Calculated properties

## LaCu₂Au [P4/mmm]
PBEsol results
elastic constant C13: 66.61 GPa
elastic constant C33: 81.44 GPa
elastic constant C44: 3.86 GPa
Poisson's ratio (Voigt–Reuss–Hill average): 0.456
polycrystalline longitudinal elastic wave velocity vl: 2.985 km s⁻¹
transverse wave speed cT in a polycrystalline solid: 0.847 km s⁻¹

## Ru₂Co [C2/c]
r2SCAN results
crystal density: 11.45 g cm⁻³
average nearest-neighbor distance: 2.581 Å
length of lattice vector a: 7.881 Å
unit-cell parameter b: 4.564 Å
c-axis lattice parameter: 4.991 Å
β (conventional cell): 122.4 deg

## CaLiAs [I4/mmm]
HSE06 results
compression modulus: 44 GPa

## VWSe2Te2 [P3m1]
r2SCAN+rVV10 results
frequency of the lowest Γ-point optical mode (negative values denote imaginary frequencies): 21.97 1/cm

## Ga₂Sc₃N₅ [C2/m]
r2SCAN results
formation enthalpy: -1.34 eV atom⁻¹

## InGaBAlP₄ [Pm], -3.6% uniaxial strain along [001]
LDA results
strain energy: 11.64 meV/atom
uniaxial tensile stress (negative in compression): -5.412 GPa

## Ti₂Se [P4/nmm]
r2SCAN results
density of states N(E) averaged over approximately EF ± 0.2 eV: 0.870 states/eV per atom
Drude ħω_p (rms average over x, y and z): 2.606 eV
intraband plasma frequency ωp (E ∥ ab): 3.138 eV
unscreened plasma frequency along c: 0.818 eV
mean ρ0 × λ over crystal directions: 22.79 10⁻¹⁶ Ω m²
in-plane ρ0 × λ (⊥ c): 15.70 10⁻¹⁶ Ω m²

## InAl2As2Sb [Pm]
LDA results
mean atomic volume: 25.8 Å³ per atom